First-principles data

With HSE, we obtain for hydrogen in an interstitial position (Hᵢ) in indium phosphide (InP) (charge -1) (remark: rough, as it relaxed to another structure than r2SCAN's; that move may be an artifact of one k-point) a shortest H–In interatomic distance of 2.00 Å, a distance from H to each of its 2nd to 3rd closest In neighbors of 2.49 Å, a distance between H and its 4th closest In neighbour of 2.53 Å, a shortest H–P distance around H (×2) of 3.00 Å, a d(H–P) for the 3rd nearest P atom of 3.02 Å and a distance between H and its 4th closest P neighbour of 3.07 Å.